Calculated properties

DFT-PBEsol run on P at the Σ5 (210)[001] symmetric tilt grain boundary in bcc W, one solute atom per 0.90 nm² (remark: the same calculation in r2SCAN missed its lab check; may depend strongly on the coverage) finished: segregation energy at the preferred site with respect to the substitutional position in bulk W (negative = exothermic) = -3.14 eV